First-principles data

[r2SCAN+U] KGdW2O8 (C2/c), (110) surface: adsorption energy of atomic hydrogen on a surface anion = 0.31 eV